Formula	Space group	System	Theory	Result	lab value
full-Heusler MnCo2Sn	-	biaxial ε_∥ = -3%, (001) plane	DFT-HSE06	DOS within ~0.2 eV of E_F 0.635 states/eV per atom; DOS spin polarization near E_F -63.36 %; largest on-site spin moment 4.051 μ_B	unstrained MnCo2Sn (L2_1, Fm-3m): ordered moment = 4 μB (for Mn)
Sr2SbCl	R-3m	-	DFT-HSE06	volume 35.2 Å^3/atom	-
Pt5Cu4	I4/mmm	-	r²SCAN+rVV10+SOC	DOS within ~0.2 eV of E_F 0.850 states/eV per atom	-
In5Ga2P3Sb4	R3m	-	DFT-PBEsol	ΔH_f -0.05 eV per atom	-